First-principles data

When an isolated sheet of tetragonal silver tungsten selenide Ag2WSe4 in I-42m (2 layers) is calculated with HSE06, the calculated Eg is 1.7 eV.
When the (100) surface plane of tetragonal Ir-Ni compound Ir8Ni in I4/mmm (8.1 Å film) is calculated with GGA-PBEsol, the calculated Eg is 0.0 eV.
When monoclinic InGa3P3As in Pm is calculated with evGW0@PBEsol, the calculated Eg is 1.7 eV.
When the (100) surface plane of tetragonal Mg-Pt-In compound MgPt2In in I4/mmm (8.3 Å film) is calculated with HISS, the calculated Eg is 0.0 eV.
We ran HISS on the (110) surface plane of tetragonal Mo-Ir-Co compound Mo2IrCo in P4/mmm (5.7 Å film) and found that its calculated Eg is 0.0 eV.
We ran GGA-PBEsol on Cd3HgS4 in Pm and found that its calculated Eg is 0.6 eV.
We ran HSE06 on the (100) surface plane of tetragonal Hf-Nb-In compound Hf5NbIn2 in I4/mmm (10.8 Å film) and found that its calculated Eg is 0.0 eV.
We ran HSE06 on the (11-20) surface of HgSnS in P3m1 (9.9 Å film) and found that its calculated Eg is 1.5 eV.
We ran HSE06 on an isolated sheet of monoclinic thallium indium sulfide Tl5InS4 in C2/m (2 layers) and found that its calculated Eg is 1.2 eV.
We ran r²SCAN on a slab model of the (010) surface of MgSiPAs (about 8 Å thick ({110} on the underlying tetragonal axes)) and found that its calculated Eg is 1.1 eV.
We ran PBEsol+DMFT on the (010) surface plane of orthorhombic cobalt nickel telluride CoNi2Te2 in Ibam (10.4 Å film) and found that its calculated Eg is 0.0 eV.
We ran PBEsol+DMFT on MnPtPdNi5 in P4/mmm and found that its calculated Eg is 0.0 eV.